Q: What does PBEsol give for alpha-Si3N4 in P31c ((11-20) in-plane biaxial strain of -0.5%)?
A: The out-of-plane strain ε⊥ for the (11-20) orientation is 0.342 %.

Task: estimate the PBE result for hexagonal SiO2 in P6322 ((11-20) in-plane biaxial strain of -0.75%).
Answer: out-of-plane strain ε⊥ for the (11-20) orientation 0.166 %